Computed values

CsAmI$_6$ (#166) by r2SCAN+rVV10 => net magnetic moment μ 0.00 Bohr magnetons per atom
ordered Cu$_7$Ge$_{0.5}$Si$_{0.5}$ (#38) by DFT-r2SCAN => density of electronic states at ε$_F$ 0.28 per eV per atom